DFT results

Within DFT-r2SCAN, Mg2Ga (P-62c) is found to have a superconducting transition temperature for μ* = 0.10 of 0.94 K and a superconducting transition temperature for μ* = 0.16 of 0.22 K.

Within DFT-r2SCAN, α-ThSi2-type LaSi2 is found to have a superconducting transition temperature for μ* = 0.10 of 3.1 K and a superconducting transition temperature for μ* = 0.16 of 1.0 K.

PdPt2Zn3 (P4/mmm) was studied in PBEsol with spin–orbit coupling, where its superconducting transition temperature for μ* = 0.10 equals 0.00 K and its superconducting transition temperature for μ* = 0.16 equals 0.00 K.